## dried amorphous SiO2 surface exposing strained Si sites (free OH density 1.4 nm⁻²), reaction AsH3 → AsH2* + H* (opening one of the surface's Si-O bonds), lateral cell area 1.45 nm², under 10 Pa of gas
transition-state theory on HSE06-D3(BJ)//r²SCAN+rVV10 results
remark: r2SCAN+rVV10 missed its lab check on sticking probabilities; one patch of a glass that a learned potential made; the product can fall back, so it assumes a further step that takes 1 s; the slab has a lower form; with estimated vibrations
log10(r_net / s⁻¹) per site at 150 °C, competing reactions neglected: -10.0
log10(r_net / s⁻¹) per site at 250 °C, competing reactions neglected: -8.0
log10(r_net / s⁻¹) per site at 350 °C, competing reactions neglected: -6.9
log10(r_net / s⁻¹) per site at 450 °C, competing reactions neglected: -7.2